Computed values

- Ti2ZrMoTe8 [P2/m]: DFT-LDA (remark: doubtful: it includes the strain energy of another functional's geometry) formation energy from the elements -0.54 eV atom⁻¹